{"compound": "K₂TlDyI₆", "space_group": "R3, No. 146", "method": "HSE06", "remark": "4f levels left out", "theoretical band gap [eV]": 3.85}
{"compound": "C₄H₁₂AgCsN₂O₈S₄", "space_group": "C2/c, No. 15", "method": "r2SCAN+rVV10", "mean Bader charge (S) [e]": 3.14}
{"compound": "MgCo2B6", "space_group": "Immm", "method": "r2SCAN", "electrons per atom (filled shells, Co 3d)": 7.8, "band centre from the Fermi level (filled shells, Co 3d) [eV]": -2.76, "electrons per atom (filled shells, B 2p)": 2.7, "band centre from the Fermi level (filled shells, B 2p) [eV]": -5.49}
{"compound": "Sc3Ni2Ga7", "space_group": "Cmmm", "method": "r2SCAN", "electrons per atom (filled shells, Sc 3d)": 1.8, "band centre from the Fermi level (filled shells, Sc 3d) [eV]": -1.86, "electrons per atom (filled shells, Ni 3d)": 8.9, "band centre from the Fermi level (filled shells, Ni 3d) [eV]": -2.26, "electrons per atom (filled shells, Ga 4s)": 1.1, "band centre from the Fermi level (filled shells, Ga 4s) [eV]": -6.66}